- GaAs(100)-(2×2), ending in As-S pairs, recoil ejection of AsS from the surface, kick along the outward normal to the group AsS as a whole with ligands that it shared with its neighbours, which has 2 As-Ga and 2 S-Ga bonds to the surface and whose As is outermost, 1.28 nm² cell at 0 K, one trajectory after a recoil of 7.787 eV: r²SCAN molecular dynamics perpendicular kinetic energy E_⊥ of AsS at 15.08 fs 6.58 eV, perpendicular kinetic energy E_⊥ of AsS at 31.75 fs 4.32 eV, perpendicular kinetic energy E_⊥ of AsS at 52.81 fs 2.36 eV, perpendicular kinetic energy E_⊥ of AsS at 78.18 fs 1.47 eV, perpendicular kinetic energy E_⊥ of AsS at 112.15 fs 0.98 eV, perpendicular kinetic energy E_⊥ of AsS at 150.37 fs 0.78 eV